Computed values

r²SCAN gives scandium indium aluminum nitride (Sc2InAlN4) (Cmmm, orthorhombic) a harmonic mean of the directional hole effective masses of 0.348 m_e.
r²SCAN gives PtNiCu2Al4 (Pmmm) a lattice parameter a of 2.971 Å, a lattice parameter b of 5.875 Å, a c-axis length of 5.963 Å, a theoretical density of 7.798 g/cm3 and a mean nearest-neighbour distance of 2.545 Å.
DD-r2SCANH predicts that magnesium cadmium zinc selenide (Mg2CdZnSe4) (Cm, monoclinic) (-0.8% biaxial strain in the (001) plane) has a calculated direct band gap of 3.242 eV.
GAM gives intermetallic Pd4Zn2GaSn (P4/mmm, tetragonal) an E_f of -0.66 eV atom⁻¹.
GFN1-xTB (tight binding) predicts that Ge3C (P-4m2, tetragonal) has a bulk elastic modulus of 96 GPa.
PBEsol gives rock-salt zinc(II) oxide (-1.5% uniaxial strain along [111]) an energy difference ΔE with respect to the unstrained lattice of 1.537 meV atom⁻¹ and a uniaxial stress (+ tensile, − compressive) of -3.215 GPa.
Experimentally, Ni3Co (Fm-3m) has an ordered moment of 1.9 μB (for Co, neutron diffraction). HISS predicts that L12 Ni3Co (Pm-3m) has a mean density of states in a window of roughly ±0.2 eV centred on EF of 0.387 states/eV per atom, a degree of spin polarisation around EF of -44.62 % and a maximum site-projected spin moment of 2.234 Bohr magnetons.
HSE06 gives intermetallic Ta3AuZn2 (P4/mmm, tetragonal) an E_f of -0.02 eV atom⁻¹.
optPBE-vdW predicts that H2Pb2SOI2 (Cm, monoclinic) has a me* of 0.38 m_e.
r2SCAN+D3(BJ) gives K2PCl5 (I4mm, tetragonal) a calculated bandgap energy of 3.14 eV.
LDA gives As4Se3 (R-3m) (at 3 GPa) an atomic volume of 20.3 A^3/atom.
r²SCAN gives calcium yttrium indium oxide (CaY2InO) (P4/mmm, tetragonal) an atomic volume of 22.0 A^3/atom.
In experiments on MgSe (zincblende, F-43m), the band gap is 4.0 eV. HSE06+D3 gives MgSe (P4/nmm) a calculated direct band gap of 3.045 eV.
PBEsol predicts that intermetallic BaSrZn2Sn2 (P-3m1, trigonal) has a mean density of states in a window of roughly ±0.2 eV centred on EF of 0.255 states/eV per atom, a Voigt–Reuss–Hill shear modulus of 28.76 GPa, a Young's modulus (Voigt–Reuss–Hill average) of 69.86 GPa, an elastic stiffness coefficient c11 of 100.1 GPa, an elastic stiffness coefficient c12 of 22.42 GPa and an elastic stiffness coefficient c13 of 26.67 GPa.
LDA predicts that Ga4NAs2Sb (I-4, tetragonal) (remark: without LO-TO splitting) has a maximum zone-center phonon frequency (no LO-TO splitting) of 521 cm-1.
SOGGA gives intermetallic HfPd (P21/m, monoclinic) a mean density of states in a window of roughly ±0.4 eV centred on EF of 0.717 states/eV per atom.
r2SCAN+rVV10 gives NbSnSSe3 (P3m1) (remark: without LO-TO splitting) a maximum zone-center phonon frequency (no LO-TO splitting) of 332 cm-1.
r²SCAN predicts that AlGa3PAs3 (Pmm2, orthorhombic) (+3% biaxial strain in the (001) plane) (remark: doubtful) has a static k value of 12.9.
r²SCAN gives La3Sr2BaN3O3 (Cm, monoclinic) a static k value of 41.6.
r2SCAN+D3(BJ)-ATM predicts that Cd2GeSe4 (I-42m, tetragonal) has a harmonic mean of the directional hole effective masses of 0.761 m_e.
r²SCAN predicts that AgGa4AlS8 (P-42m) (on the lattice of AgGa4AlSe8) has a minimum optical phonon frequency ω_min at the Γ point (imaginary modes negative) of 39.89 cm-1.
PBEsol+DMFT predicts that L12 CrPt3 (Pm-3m) (-1.5% biaxial strain in the (001) plane) has a long-time d-shell moment in the paramagnet (maximum over sites) of 3.437 Bohr magnetons and a max. instantaneous d moment of 3.701 Bohr magnetons.
PBEsol predicts that copper indium gallium oxide (Cu2InGaO4) (C2/m, monoclinic) has a Voigt–Reuss–Hill shear modulus of 47.28 GPa, a Young's modulus (Voigt–Reuss–Hill average) of 128.2 GPa, a Hill-averaged Poisson ratio of 0.356, a vL (polycrystal) of 5.776 km/s and a polycrystalline shear wave velocity of 2.732 km/s.
r²SCAN predicts that barium yttrium lutetium oxide (Ba4Y3LuO10) (Cm, monoclinic) (-2% biaxial strain in the (010) plane) has a maximum distance from Ba to its first-shell neighbors of 2.938 Å and a lattice strain perpendicular to the (010) planes of 1.992 %.